Au6 La2 Tl1 in P3̄m1, trigonal, using the La₂Au₆Al cell parameters
functional: HISS
density of electronic states g(E) within roughly 0.2 eV on either side of the Fermi level: 0.337 states/eV per atom

Ga1 Pt6 Sn1 in Fm3̄m, cubic, 6 GPa
functional: MS2
density of electronic states g(E) within roughly 0.2 eV on either side of the Fermi level: 0.472 states/eV per atom

Mo2CrN in P63/mmc
functional: r2SCAN
density of electronic states g(E) within roughly 0.2 eV on either side of the Fermi level: 0.619 states/eV per atom
spin polarization near EF: 30.15 %
largest on-site spin moment: 2.765 μ_B

Au1 Pt2 Sn4 in R3̄m, rhombohedral, biaxially strained by +2% in the (0001) plane
functional: PBEsol
density of electronic states g(E) within roughly 0.2 eV on either side of the Fermi level: 0.331 states/eV per atom
E_strained − E_unstrained: 9.413 meV atom⁻¹
⟨σ∥⟩ (tension positive): 3.540 GPa

Ta3Mn2Pd in P4/mmm
functional: LDA
density of electronic states g(E) within roughly 0.2 eV on either side of the Fermi level: 0.492 states/eV per atom

Pb2ZrTaO6 in Fm-3m
functional: HSEsol+SOC
density of electronic states g(E) within roughly 0.2 eV on either side of the Fermi level: 0.442 states/eV per atom

F2 Mn1 O2 Zn1 in Cmmm, orthorhombic
functional: rVV10
density of electronic states g(E) within roughly 0.2 eV on either side of the Fermi level: 0.544 states/eV per atom
spin polarization near EF: 99.85 %
VRH shear modulus G: 39.74 GPa
VRH-averaged elastic modulus E: 106.0 GPa
largest on-site spin moment: 2.665 μ_B
Voigt-Reuss-Hill Poisson ratio ν_VRH: 0.334

Co3 Mo1 W2 in Pmm2, orthorhombic, 6 GPa
functional: r2SCAN+rVV10
density of electronic states g(E) within roughly 0.2 eV on either side of the Fermi level: 1.046 states/eV per atom

Ag2 Fe1 La4 in C2/m, monoclinic, 6 GPa
functional: r2SCAN
density of electronic states g(E) within roughly 0.2 eV on either side of the Fermi level: 0.897 states/eV per atom

Fe1 Ru1 Sn1 Zr1 in F4̄3m, cubic
functional: optPBE-vdW
density of electronic states g(E) within roughly 0.2 eV on either side of the Fermi level: 0.196 states/eV per atom
average band velocity magnitude at EF: 1.903 10⁵ m/s
VRH shear modulus G: 92.23 GPa
VRH-averaged elastic modulus E: 235.8 GPa
elastic stiffness c11: 301.4 GPa
elastic stiffness c12: 114.9 GPa

Sb3 Sn1 in R3̄m, rhombohedral, uniaxial [112̄0] strain of -1%
functional: r2SCAN
density of electronic states g(E) within roughly 0.2 eV on either side of the Fermi level: 0.287 states/eV per atom
E_strained − E_unstrained: 0.599 meV atom⁻¹
axial stress under uniaxial loading (tensile positive): -0.647 GPa

Al1 C2 Hf4 Se1 in P6̄m2, hexagonal, biaxially strained by -0.75% in the (0001) plane
functional: optB88-vdW
density of electronic states g(E) within roughly 0.2 eV on either side of the Fermi level: 0.202 states/eV per atom